DFT results

We ran r2SCAN+rVV10 on 2H-WS2 (at 300 K) and found that its frequency ω at which the normalized cumulative κ_L reaches 50% is 104 1/cm and its frequency ω at which the normalized cumulative κ_L reaches 90% is 142 1/cm.
We ran r2SCAN and r2SCAN+rVV10 on InSnBF6 (space group C2) (remark: has imaginary modes) and found that its electronic part of the relative permittivity (ε_el) is 2.53, its refractive index is 1.59, its linear birefringence is 0.060, its reflectivity below the band gap is 0.052, its α_e is 14.0 Å³ per formula unit and its highest infrared-active longitudinal optical mode frequency is 1128 1/cm.
When MoWTe2Se2 (space group P3m1) is calculated with r2SCAN+rVV10, the root-mean-square displacement of W along one axis at 298 K is 0.070 angstrom, the root-mean-square displacement of Mo along one axis at 298 K is 0.071 angstrom, the root-mean-square displacement of Te along one axis at 298 K is 0.076 angstrom and the root-mean-square displacement of Se along one axis at 298 K is 0.077 angstrom.
We ran r²SCAN on D022 HfAl3 (space group I4/mmm) and found that its electron–phonon coupling constant λ is 0.21, its Σλ_ν/λ for the three lowest phonon branches (ν = 1–3) is 33 %, its superconducting T_c is 0.00 K, its anisotropic T_c is 0.00 K, its γ (with electron-phonon mass enhancement) is 3.3 mJ/(K² mol of formula units) and its N_↑(E_F) + N_↓(E_F) is 0.29 per eV per atom.
We ran r2SCAN+rVV10 on AuTlH2Cl8 (space group P-1) and found that its maximum phonon frequency is 2245 1/cm, its ω_LO,max at Γ is 2244 1/cm, its average phonon frequency is 308 1/cm, its equivalent Debye temperature for the first phonon frequency moment is 592 K, its largest phonon band gap is 1479 1/cm and its vibrational energy at 0 K is 57.4 meV per atom.
When BaAu2GeS4 (space group C2221) (at 300 K) is calculated with r²SCAN, the lattice contribution to the thermal conductivity is 1.0 W/mK, the isotope-pure lattice thermal conductivity (LTC) is 1.0 W/mK, the phonon thermal conductivity for a grain size of 100 nm is 0.77 W/mK, the lattice component of thermal diffusivity is 0.65 mm²/s, the volumetric heat capacity at constant volume is 1.53 MJ/(m³ K) and the heat-capacity-weighted relative anharmonic linewidth (% of phonon frequency) is 3.0.
When scottyite (Cu2BaSi2O7) is calculated with HSE06, the electronic part of the relative permittivity (ε_el) is 3.15, the refractive index is 1.78, the linear birefringence is 0.074, the reflectivity below the band gap is 0.078 and the α_e is 15.6 Å³ per formula unit.
We ran r²SCAN on TaGaO4 (space group C2/m) and found that its lattice vibrational free energy at 50 K is 71 meV per atom, its lattice vibrational free energy at 100 K is 70 meV per atom, its lattice vibrational free energy at 200 K is 62 meV per atom, its lattice vibrational free energy at 298 K is 46 meV per atom, its lattice vibrational free energy at 600 K is -36 meV per atom and its lattice vibrational free energy at 1000 K is -201 meV per atom.
We ran r²SCAN on InCuSiS4 (space group I-4) and found that its maximum Pockels coefficient r_max is 5.94 pm/V, its maximum n³r is 92.0 pm/V and its maximum n³r/ε with ε along the applied field is 10.3 pm/V.
We ran r²SCAN on VHfSi (space group P4/nmm) and found that its root-mean-square displacement of Hf along one axis at 298 K is 0.058 angstrom, its root-mean-square displacement of V along one axis at 298 K is 0.062 angstrom and its root-mean-square displacement of Si along one axis at 298 K is 0.064 angstrom.
When Rb4CuSi2O7 (space group P-1) is calculated with r²SCAN (remark: without LO-TO splitting), the ω_max(Γ) is 1013 1/cm.
We ran HSE06 with spin–orbit coupling on mobile holes (h⁺) in CsN2H5 (space group Pnma) (remark: The holes are so heavy that they may hop rather than move in bands, which the calculation assumes) and found that its peak relaxation-time-normalized power factor at room temperature is 13 ×10¹⁰ W/(m K² s), its peak relaxation-time-normalized power factor at 600 K is 16 ×10¹⁰ W/(m K² s) and its peak relaxation-time-normalized power factor at 900 K is 15 ×10¹⁰ W/(m K² s).
When conduction electrons in In4GeS3 (space group I4/mmm) is calculated with r2SCAN with spin–orbit coupling (remark: The undoped crystal's own electrons and holes change the coefficient by 10 μV/K or more up to 10²¹ per cm³ at 300 K, up to 10²¹ at 600 K and up to 10²¹ at 900 K, and the second set's often at heavier doping and lower temperature too. Those values hang on the overlap, and on giving electrons and holes the same relaxation time. r2SCAN can close a real gap. HSE06 gives these bands no gap), the Seebeck coefficient at 600 K and a carrier concentration of 1e+18 cm⁻³ is -5 μV K⁻¹, the Seebeck coefficient at 600 K and a carrier concentration of 1e+19 cm⁻³ is -5 μV K⁻¹, the Seebeck coefficient at 600 K and a carrier concentration of 1e+20 cm⁻³ is -5 μV K⁻¹ and the Seebeck coefficient at 600 K and a carrier concentration of 1e+21 cm⁻³ is -3 μV K⁻¹.
When SrNaAs (space group P-62m) is calculated with r2SCAN and r2SCAN+rVV10, the static k value is 15.4.
When antifluorite Na2Se is calculated with r2SCAN+rVV10, the ΔE_f is -1.25 eV/atom. When it is measured, the formation enthalpy is -82 kcal/mol (CaF2 type, 298 K).
When RuPSe (space group P2_1/c) (at 300 K) is calculated with r²SCAN, the phonon frequency below which 50% of the heat is carried for a grain size of 100 nm is 115 1/cm and the phonon frequency below which 90% of the heat is carried for a grain size of 100 nm is 199 1/cm.